Simulation summary

r²SCAN+rVV10 gives the reaction N-Zr(NMe2)3* + NH3 → N-Zr(NH2)(NMe2)2* + HNMe2 (co-reactant's ligand exchange; following N-H* + Zr(NMe2)4 → N-Zr(NMe2)3* + HNMe2; the grafted Zr is bonded to one NH and one NH2 of the surface) on NH2/NH-terminated β-Si3N4(0001) (6.0 NH2 nm⁻², 6.0 NH nm⁻²) (1.50 nm² cell) (remark: the saddle covers only part of the step) a R(Zr-N) in the transition-state geometry, new bond of 2.34 Å, a TS bond distance H-N, shorter of the two bonds formed in the reaction of 1.22 Å, a distance between H and N at the transition state, the longer of two bonds the reaction forms of 1.80 Å, a R(N-H) in the transition-state geometry, shorter of the two bonds broken of 1.05 Å, a TS bond length of the longer of the two N–H bonds that are cleaved of 1.44 Å and a d(Zr–N) at the TS (bond cleaved) of 2.31 Å.
r²SCAN+rVV10 gives the reaction Zr(NMe2)4 → Zr(NMe2)3* + NMe2* (Zr(NMe2)4 = tetrakis(dimethylamido)zirconium) on clean copper (111) surface (0.88 nm² cell) (remark: crowded by its periodic images) a dTS(Zr–N) of the bond cleaved in the reaction of 3.08 Å and a lower limit on the imaginary-mode wavenumber at the TS of 156 cm-1.